First-principles data

Sc/F co-substituted anatase TiO2 with 2 Sc on the Ti sublattice and 2 F on the O sublattice per 8 f.u., minimum-energy configuration among those examined, no residual stress, sp. gr. C2/m, anatase parent-cell axes (a ≤ b) by PBEsol on r2SCAN+rVV10 geometries (remark: not checked against measurements) -> mean Z*aa(Sc) 3.92 e, average Born effective charge of Sc along the b axis 4.53 e, average Born effective charge of Sc along the c axis 4.77 e, mean Z*aa(Ti) 5.77 e, average Born effective charge of Ti along the b axis 6.23 e, average Born effective charge of Ti along the c axis 4.65 e